Simulation summary

crystal & system & theory & remark & change in the interfacial barrier E_C − E_F on ferroelectric switching (P away from minus toward the electrode) [eV] \\
\hline
a shorted capacitor of polar (Pca21) Hf0.5Zr0.5O2 (001) between O-ended RuO2(100) electrodes & 8 cation planes thick, ordered alloy, rutile RuO2 strained to fit the film, abrupt single-domain model, polarization counted from cubic fluorite, with 1/2 O added for each outermost cation at its top interface, at the bottom electrode & TASK on r²SCAN+rVV10 geometries & the same calculation in r2SCAN+rVV10 missed its lab check; sensitive to spin; includes any change in the interface's bonding & 1.56 \\
a shorted capacitor of polar (Pca21) ZrO2 (111) between Ru(0001) electrodes & 10 cation planes thick, hcp Ru strained to fit the film, abrupt single-domain model, polarization counted from cubic fluorite & LDA on r²SCAN+rVV10 geometries & the same calculation in r2SCAN+rVV10 missed its lab check; includes any change in the interface's bonding & -0.22 \\